First-principles data

low-density a-InGaZnO4 (ρ = 5.53 g/cm³), Zn atom (bonded to 4 O; 2.49 Å from the defect) at an O vacancy holding two H (charge +2; as one H on metal and a hydroxyl; the missing O was bonded to 1 Ga and 2 Zn; nearest metals Ga at 2.1 Å, Zn at 2.2 Å, Zn at 2.5 Å, Zn at 3.3 Å and Ga at 3.9 Å) | r2SCAN (remark: such values missed their lab check; a learned potential made the glass) | C_Q(⁶⁷Zn) -25.7 MHz | electric-field-gradient (EFG) asymmetry η 0.44